formula & symmetry & case & theory & remark & surface energy [J/m²] & measured \\
\hline
Co2GeSi(100) slab & P2_1 & 13.5 Å film & DFT-PBEsol & - & 1.77 & - \\
TaP(110) slab & I4_1md & 4.7 Å film & DFT-PBE & - & 2.01 & - \\
NaMgF3(100) slab & Pnma & 11.0 Å film & DFT-r2SCAN & doubtful: it includes the strain energy of another functional's geometry & 0.82 & - \\
Sc5GaN6(100) slab & C2/m & 13.5 Å film & PET-MAD-S 1.6+D3(BJ) (machine-learned potential) & - & 1.68 & - \\
AlB2N3 & Cm & (010) surface, 5.3 Å film & DFT-PBE & - & 1.29 & - \\
PdNiGe2(010) slab & P2_1/m & 7.1 Å film & MACE-MPA-0 (machine-learned potential) & - & 1.14 & - \\
Be2Cd2HgTe5 & R3m & (11-20) surface, 8.6 Å film & DFT-r2SCAN & doubtful: it includes the strain energy of another functional's geometry & 0.11 & - \\
Pt2Pd3 & Immm & (001) surface, 13.9 Å film & DFT-PBE & - & 1.61 & - \\
C40 VSi2 & P6222 & (0001) surface, 8.5 Å film & DFT-PBEsol & - & 2.38 & - \\
TaNSe(001) slab & P2_1/c & 5.6 Å film & DFT-PBEsol & - & 1.22 & - \\
2H-ZnSe(11-20) slab & - & 7.9 Å film & DFT-PBEsol & - & 0.36 & ZnSe (F-43m): surface energy 0.6 J/m² ((110) face, fracture energy, fracture experiments) \\
Pd2GeSi(001) slab & P2_1 & 10.7 Å film & DFT-PBE & doubtful: the cells may differ in a second way, such as a distortion that only some of them made, so their differences needn't come from the stated change & 0.58 & - \\
InGaSb2(11-20) slab & P3m1 & 8.9 Å film & DFT-PBEsol & - & 0.39 & - \\
ZnSiCS(11-20) slab & R3m & 9.9 Å film & DFT (LDA) & doubtful: it includes the strain energy of another functional's geometry & 1.07 & - \\
WMoN(110) slab & I4_1md & 4.5 Å film & DFT-PBEsol & - & 3.08 & - \\
YScIn2N4(010) slab & C2/m & 5.0 Å film & MACE-MPA-0+D3(BJ) (machine-learned potential) & - & 2.25 & - \\